Simulation summary

compound, space group, case, method, result
lithium gallium sulfide Li5GaS4, P3121, -, r²SCANh, calculated smallest direct gap 3.54 eV; calculated band gap with SOC 3.54 eV; density 2.30 g/cm3; energy above the lowest-energy combination of other phases 21 meV atom⁻¹
L21 Co2FeIn, -, (3 3 1) face, r2SCAN, electron work function 4.19 eV